Calculated properties

We ran r2SCAN+rVV10 on Cl/Ru(0001) (single adatom) and found that its d_min(adatom–Ru) at the lowest-energy adsorption site is 2.47 Å, its height above the topmost atom of the clean surface at the most stable adsorption site is 1.93 Å, its net Bader charge at the lowest-energy adsorption site is -0.48 e, its absolute Hirshfeld spin moment of the adatom at its most stable site is 0.00 Bohr magnetons and its energy in the hcp hollow less that in the fcc hollow is 0.037 eV.